Computed values

Within r2SCAN, against HSE06's band edges, interstitial F in Y3Ga5O12 [Ia-3d] is found to have a donor depth below Ec of 3.03 eV, an acceptor transition level relative to the valence band maximum of 2.32 eV and an energy separation between the deepest defect level and the nearest band edge of 2.32 eV.
Interstitial P in BaGa2Sb2 [Pnma] was studied in r2SCAN+rVV10, against HSE06's band edges, where its donor depth below Ec equals 0.26 eV, its acceptor transition level relative to the valence band maximum equals 0.21 eV and its energy separation between the deepest defect level and the nearest band edge equals 0.21 eV.
Within r2SCAN, against HSE06's band edges, a Hg_Al center in wurtzite AlN [P6_3mc] is found to have a donor depth below Ec of 4.80 eV, an acceptor transition level relative to the valence band maximum of 1.52 eV, an energy separation between the deepest defect level and the nearest band edge of 1.52 eV, a photon energy ħω_max at the maximum of the defect emission band of 3.65 eV and a classical carrier capture barrier ΔEb of 7.75 eV.
Within r2SCAN, against HSE06's band edges, a Li_i center in 10H-SiC [P3m1] is found to have a donor depth below Ec of 0.07 eV and an energy separation between the deepest defect level and the nearest band edge of 0.07 eV.